Calculated properties

## Ta2TiHfSi8 (Cm)
LAK results
remark: doubtful: it includes the strain energy of another functional's geometry
formation energy referenced to the C2/m phases of TiTaSi4 and HfTaSi4: 1.707 meV per atom